DFT results

- MgHgZn2SeS3 [Cm]: r2SCANh+SOC mixing enthalpy with respect to Cm MgHgZn2Se4 and Cm MgHgZn2S4 -7.168 meV atom⁻¹